Computed values

BaCaTi₂O₆ (Amm2, No. 38) by r2SCAN meta-GGA -> magnitude of the Ca quadrupole coupling constant 1.85 MHz, highest-frequency Ca NQR line 0.386 MHz, Ti-site Vzz 4.43 ×10²¹ V/m², ηQ(Ti) 0.01, magnitude of the Ti quadrupole coupling constant 26.5 MHz, highest-frequency Ti NQR line 5.67 MHz